| crystal | symmetry | system | functional | remark | formation energy E_f [eV] |
|---|---|---|---|---|---|
| Ni2MnIn | Fm-3m | neutral In vacancy, 32-atom cell, from the pure elements | DFT (r2SCAN) | doubtful: it includes the strain energy of another functional's geometry | 2.15 |
| HgPb₃SeTe₃ | Amm2, no. 38 | neutral Te-site vacancy (next to 2 Hg and 4 Pb), vs. pure elements, 32 atoms/cell | DFT-PBEsol | - | 1.45 |
| ordered WSe₁.₅Te₀.₅ | P3̄m1, no. 164 | neutral Te-on-W antisite defect (next to 6 Se), vs. pure elements, 36 atoms/cell | DFT (LDA) | doubtful: it includes the strain energy of another functional's geometry | 4.22 |
| ZnGaInO₄ | R3m, no. 160 | neutral Ga-on-In antisite defect, vs. pure elements, 28 atoms/cell | DFT-PBEsol | - | -0.27 |
| In₂Au | P4/nmm, no. 129 | neutral O interstitial, 24-atom cell, In-rich growth conditions | DFT-PBE | - | -1.72 |
| ordered Ge₀.₂₅Si₀.₇₅ | P3m1, no. 156 | neutral Si-site vacancy (site 6 of 12), 48-atom cell, Si-rich growth conditions | DFT-PBE | doubtful: it includes the strain energy of another functional's geometry | 3.21 |
| AuAg5 | P-3m1 | neutral Ag vacancy (site 2 of 3), 24-atom cell, Au-rich | SevenNet-l3i5 (machine-learned potential) | - | 0.69 |
| Al₃Ga₂InN₆ | P1, no. 1 | neutral N-site vacancy (site 1 of 6), vs. pure elements, 24 atoms/cell | DFT-PBEsol | doubtful: it relaxed to a cell whose proportions differ from the given one's by over 8% | 3.94 |
| Al₂YLaO₆ | R32, no. 155 | neutral Y-on-La antisite defect, vs. pure elements, 40 atoms/cell | revTPSS | doubtful: it includes the strain energy of another functional's geometry | -0.07 |
| TaHf₃Se₇Te | P3m1, no. 156 | neutral Se-site vacancy (site 2 of 7), vs. pure elements, 36 atoms/cell | DFT (r2SCAN) | doubtful: it includes the strain energy of another functional's geometry | 2.55 |
| ordered CuIn₀.₅Al₀.₅O₂ | Pnnm, no. 58 | neutral In-on-Al antisite defect, vs. pure elements, 32 atoms/cell | DFT-PBE | - | 3.86 |
| Fe₂ZnO₄ | I4₁/amd, no. 141 | neutral Fe-on-Zn antisite defect, vs. pure elements, 28 atoms/cell | DFT-PBEsol | doubtful: it includes the strain energy of another functional's geometry | 0.48 |
| NaAgClBr | R3m | neutral Na-on-Ag antisite, 28-atom cell, from the pure elements | DFT-PBEsol | - | -2.73 |
| ordered NiAs₀.₅Sb₀.₅ | P6̄m2, no. 187 | neutral As-site vacancy, vs. pure elements, 32 atoms/cell | DFT-PBE | - | 1.48 |
| Al₃Ga₃AsSb₅ | P1, no. 1 | neutral Al-site vacancy (site 3 of 3), vs. pure elements, 24 atoms/cell | DFT-PBEsol | doubtful: it includes the strain energy of another functional's geometry | 1.52 |
| anatase IrO₂ | - | neutral Ir self-interstitial, 30-atom cell, O-rich growth conditions | r²SCAN+D3(BJ)-ATM | doubtful: it includes the strain energy of another functional's geometry | 5.58 |
| Ga4Te2SeS | P3m1 | neutral Ga interstitial, 32-atom cell, from the pure elements | PBEsol+D3 | doubtful | 1.14 |
| Al₃As₂Sb | I4̄m2, no. 119 | neutral Al-site vacancy (next to 4 As), vs. pure elements, 54 atoms/cell | DFT-PBE | doubtful | 3.42 |
| Ge5Si7 | P3m1 | neutral Ge-on-Si antisite (site 2 of 7), 36-atom cell, Ge-rich | DFT-PBEsol | - | 0.06 |
| moncheite (PtTe₂) | - | neutral Te-on-Pt antisite defect, 27-atom cell, Te-rich growth conditions | PBE+D3(BJ) | doubtful | 0.83 |
| Zr4CN3 | P4/mmm | neutral N vacancy (site 2 of 2), under +2.4% of biaxial strain in the (001) plane, 32-atom cell, from the pure elements | DFT (LDA) | doubtful | 3.84 |
| Ni₃CoSi₈ | Pmmm, no. 47 | neutral Si-site vacancy (next to 4 Ni), vs. pure elements, 24 atoms/cell | PET-OMat-S (machine-learned potential) | - | 1.35 |
| BiMg₂Sb₃O₁₂ | Cmm2, no. 35 | neutral Mg-site vacancy (site 1 of 2), vs. pure elements, 36 atoms/cell | PBEsol+D3(BJ) | doubtful: it includes the strain energy of another functional's geometry | 10.39 |
| BiCo₄Zr₄Sb₃ | P4̄3m, no. 215 | neutral Co self-interstitial, vs. pure elements, 24 atoms/cell | DFT-PBE | - | 1.71 |
| ZnCa₂N₂ | I4/mmm, no. 139 | neutral Ca self-interstitial, vs. pure elements, 25 atoms/cell | PET-OMat-S (machine-learned potential) | - | 2.84 |
| FeNiN | P4/mmm | neutral Ni vacancy, 24-atom cell, from the pure elements | MACE-MPA-0 (machine-learned potential) | - | 0.68 |
| Tl3Cl2I | P-6m2 | neutral I vacancy, 24-atom cell, from the pure elements | MACE-MPA-0 (machine-learned potential) | - | 1.52 |
| ZnMg₅O₆ | P2/m, no. 10 | neutral O-site vacancy (site 3 of 4), vs. pure elements, 24 atoms/cell | DFT (LDA) | - | 6.01 |
| Ga₂Ca | P6₃/mmc, no. 194 | neutral C interstitial, 24-atom cell, Ga-rich growth conditions | PET-OMat-S (machine-learned potential) | - | 2.03 |
| ordered Ge₀.₆₂₅Si₀.₃₇₅ | Cm, no. 8 | neutral Ge-on-Si antisite defect (site 1 of 6), 32-atom cell, Ge-rich growth conditions | PET-OMat-S (machine-learned potential) | - | 0.06 |
| AlInYN₃ | P3m1, no. 156 | neutral Al-site vacancy, vs. pure elements, 24 atoms/cell | AM05 | doubtful: it includes the strain energy of another functional's geometry | 7.03 |
| orthorhombic PtSi | Pnma, no. 62 | neutral O interstitial, 32-atom cell, Pt-rich growth conditions | DFT-PBEsol | - | -0.34 |